[PBEsol] hexagonal AlCd2InO5 (space group P63/mmc, #194): volume = 13.6 Å³/atom
[PET-MAD-S 1.6 (machine-learned potential)] monoclinic MgSnGe2N4 (space group Cm, #8): volume = 13.3 Å³/atom